DFT results

crystal & space group & functional & result \\
\hline
I1 O5 Rb11 & C2/m & r2SCAN+rVV10 & computed minimum direct band gap with spin-orbit coupling 0.78 eV \\
Ba1 Cu1 Np1 Se3 & P2$_1$/m & r2SCAN+rVV10 & absolute value of the nuclear quadrupole coupling constant of copper 7.34 MHz; position of the highest-frequency peak in the copper NQR spectrum 3.79 MHz \\